Al3B2P3As2 (R3m), +1.5% biaxial strain in the (0001) plane, other dimensions held | HSEsol | softest optical mode frequency at q = 0 (negative if unstable) 69.93 cm-1
triclinic TiCa₄N₄ (P1̄) | r²SCAN | softest optical mode frequency at q = 0 (negative if unstable) 87.06 cm-1
tetragonal Ni₂CoFe (P4/mmm), (001) biaxial strain, ε = -2% | HSE | softest optical mode frequency at q = 0 (negative if unstable) 198.7 cm-1
orthorhombic Al₂InPAs₂ (Immm) | LDA | softest optical mode frequency at q = 0 (negative if unstable) 85.93 cm-1
hexagonal GaAu (P6₃/mmc) | GGA-PBEsol | softest optical mode frequency at q = 0 (negative if unstable) 53.14 cm-1
trigonal V₄Mg₂CN (P3̄m1) | GGA-PBEsol | softest optical mode frequency at q = 0 (negative if unstable) 71.90 cm-1 | ρph(300 K) in the ab plane 37.89 μΩ-cm | c-axis ρe-ph at 300 K 38.27 μΩ-cm | total EPC strength λ 0.235 | conduction-electron mean free path at 300 K 6.784 nm
orthorhombic Zn₄AuIr₂ (Cmmm) | GGA-PBEsol | softest optical mode frequency at q = 0 (negative if unstable) 60.84 cm-1 | total EPC strength λ 0.169 | conduction-electron mean free path at 300 K 21.58 nm
tetragonal Zn₈Mg (I4/mmm) | GGA-PBEsol | softest optical mode frequency at q = 0 (negative if unstable) 63.49 cm-1
trigonal GaGeIO₆ (P312) | SevenNet-l3i5 (machine-learned potential) | softest optical mode frequency at q = 0 (negative if unstable) -91.54 cm-1
scheelite-type WBaO₄, shear strain of +3.6% between the [110] and [001] directions | r²SCAN | softest optical mode frequency at q = 0 (negative if unstable) 61.26 cm-1
orthorhombic MgRb₂O₂ (Ibam) | GGA-PBEsol | softest optical mode frequency at q = 0 (negative if unstable) 46.36 cm-1 | average high-frequency dielectric constant 3.222 | polarization-averaged long-wavelength refractive index 1.795
rhombohedral AlPdMo₃Ti₃ (R3) | EAM (force field) | softest optical mode frequency at q = 0 (negative if unstable) 114.7 cm-1